Simulation summary

Within hybrid DFT (HSE06), the Pb<sub>In</sub> defect in Cu3Au-type Pt<sub>3</sub>In (12.5% Pb-doped) is found to have a DOS within ~0.4 eV of E<sub>F</sub> of 0.548 states/eV per atom. The neutral V<sub>Al</sub> defect in intermetallic CrPt<sub>2</sub>Al (space group P4/mmm) (periodic cell with 32 atoms) was studied in MS1, where its DOS within ~0.4 eV of E<sub>F</sub> equals 0.504 states/eV per atom, its spin polarization around the Fermi energy equals 38.20 %, its M<sub>tot</sub> per cell equals 30.15 Bohr magnetons and its largest local spin magnetic moment μ<sub>spin</sub> equals 3.417 Bohr magnetons. Within hybrid DFT (HSE06), intermetallic Sr<sub>3</sub>Mg<sub>3</sub>In<sub>8</sub> (space group Immm) is found to have a DOS within ~0.4 eV of E<sub>F</sub> of 0.295 states/eV per atom. Within hybrid DFT (HSE06), calcium yttrium rhodium germanide (CaYRh<sub>4</sub>Ge<sub>4</sub>) (space group Cmmm) is found to have a DOS within ~0.4 eV of E<sub>F</sub> of 0.310 states/eV per atom. Within DFT (PBEsol), the neutral Ga<sub>i</sub> defect in calcium gallium germanide (Ca<sub>2</sub>Ga<sub>7</sub>Ge) (space group P-4m2) (periodic cell with 30 atoms) is found to have a DOS within ~0.4 eV of E<sub>F</sub> of 0.326 states/eV per atom. intermetallic AuCu<sub>5</sub>Sn<sub>3</sub>Bi<sub>3</sub> (space group P3m1) was studied in AM05, where its DOS within ~0.4 eV of E<sub>F</sub> equals 0.390 states/eV per atom. intermetallic LaTa<sub>2</sub>Ir<sub>2</sub> (space group I4/mmm) was studied in sX-LDA, where its DOS within ~0.4 eV of E<sub>F</sub> equals 0.538 states/eV per atom. The Ta<sub>Y</sub> defect (12-fold site) in intermetallic Y<sub>4</sub>RuIr (space group C2/c) (1 out of 16) was studied in r2SCAN+SOC, where its DOS within ~0.4 eV of E<sub>F</sub> equals 0.777 states/eV per atom. intermetallic TiRuIrSn (space group Imm2) was studied in hybrid DFT (HSE06), where its DOS within ~0.4 eV of E<sub>F</sub> equals 0.246 states/eV per atom. Within DFT (PBEsol), a neutral Cu-on-Al antisite (next to 2 Al, 4 Cu, 3 Nb and 3 Ta) in TaNbCu2Al2 (space group Amm2) (36-atom host supercell) is found to have a DOS within ~0.4 eV of E<sub>F</sub> of 0.763 states/eV per atom. The Ni<sub>Si</sub> defect (site 4 of 6) in Ru<sub>5</sub>Co<sub>3</sub>Ge<sub>2</sub>Si<sub>6</sub> (space group P4mm) (8.33% Ni-doped) was studied in DFT (PBEsol), where its DOS within ~0.4 eV of E<sub>F</sub> equals 0.510 states/eV per atom, its M<sub>tot</sub> per cell equals 0.000 Bohr magnetons and its largest local spin magnetic moment μ<sub>spin</sub> equals 0.000 Bohr magnetons. Within hybrid DFT (HSE06), a neutral Ru-on-Ni antisite (12-fold site) in La6RuNi4Al3Sn (space group P-6m2) (30-atom cell) (remark: doubtful: the average over energy may be far from the value at the Fermi level itself, and can even change the other way) is found to have a DOS within ~0.4 eV of E<sub>F</sub> of 0.641 states/eV per atom.